Computed values

When BaCrO4 in Cmcm is calculated with HSE06, the calculated smallest valence-to-conduction band separation at the same k-point is 4.07 eV and the calculated fundamental gap including spin–orbit effects is 4.07 eV. Experimentally, BaCrO4 (Pnma) has a band gap of 2.63 eV and a band gap of 2.6 eV. When Pb2BiFeO6 in C2/m, No. 12 is calculated with r2SCAN+U, the calculated smallest valence-to-conduction band separation at the same k-point is 1.25 eV and the calculated fundamental gap including spin–orbit effects is 1.13 eV.